Computed values

crystal & space group & method & result \\
\hline
K$_{3}$NbO$_{4}$ & I-43m, #217 & PBE & D$_{calc}$ 2.90 g cm⁻³; energy above the lowest-energy combination of other phases -12 meV per atom; atomization energy per atom 4.89 eV per atom \\
KPdF4 & C2/c & r²SCAN+rVV10 & calculated E$_{g}$ 0.98 eV \\
Zr$_{2}$NiRh$_{5}$B & I4mm, #107 & r2SCAN & compression modulus 227 GPa \\
(H3PO)(PI3) & P1 & vdW-DF2 & V/N 26.3 Å3/atom \\